DFT results

Q: What does RPBE give for diffusion of the pair of substitutional Cl and a vacancy on Rh sites along the Σ5 (310)[001] symmetric tilt grain boundary in CsCl-type RhAl (remark: not checked against measurements)?
A: The E_segr vs the same defect in bulk RhAl (<0 = bound) is -1.93 eV.